Calculations on Sn2GeSi3N8 (Pm) (+2.25% biaxial strain in the (001) plane) with PBEsol yield a volume per atom of 13 Å3/atom.